O6PbRuTe(11-20) slab in P312, thickness t = 7.9 Å; HSE06; EA 5.89 eV
D011 nickel trialuminide, Sn on the Ni site (SnNi), site fraction 1/8; AM05; density of electronic states g(E) within roughly 0.4 eV on either side of the Fermi level 0.275 states/eV per atom
Cu2MnSiS4 in Pmn21, Te substituting for S (site 2 of 3), 1 in 16; PBEsol; substitution energy 1.47 eV
CrMn4Ti3 in P4/mmm; PET-OMat-S (machine-learned potential); mean atomic volume 12.7 A^3/atom
HfPRh in P31m, neutral Rh-on-Hf antisite defect (RhHf), cell size N_atoms = 27; HSE06; density of electronic states g(E) within roughly 0.4 eV on either side of the Fermi level 0.355 states/eV per atom
iron(II) selenate (FeSeO4) in Pmn21, N on the O site (NO) (site 1 of 3), N doping level: 6.25%; PBEsol (remark: not the ground state); total magnetic moment per cell 17 μ_B; largest single-site spin moment (m_max) 3.565 μ_B
Cs2RbMnO4 in Imm2, (100) surface, 9.4 Å film; r²SCAN+rVV10; magnetic moment 0.25 Bohr magnetons per atom
Mg4In5Ga in P-1, (100) surface, 10.2 Å film; PBEsol; density of electronic states g(E) within roughly 0.2 eV on either side of the Fermi level 0.475 states/eV per atom